Simulation summary

[DFT-r2SCAN] pentatitanium trisilicide (Ti5Si3) (No. 193), Zr on the Si site (Zr_Si) (remark: not checked against measurements): dissolution energy of Zr with elemental bulk Zr and Si as reference states = 4.26 eV
[optB86b-vdW on r2SCAN geometries] Nb4N3 (No. 139), Ge on the N site (Ge_N), energetically preferred site among the inequivalent ones (remark: not checked against measurements): E_sol(Ge) vs. bulk Ge and N2 = 5.96 eV